First-principles data

| Formula | Case | Functional | Remark | Defect formation enthalpy ΔHf [eV] |
|---|---|---|---|---|
| cubic Li2S | neutral Li vacancy, in the sulfur-rich limit, using a cell of 48 atoms | DFT-LDA | doubtful: it includes the strain energy of another functional's geometry | 1.3 |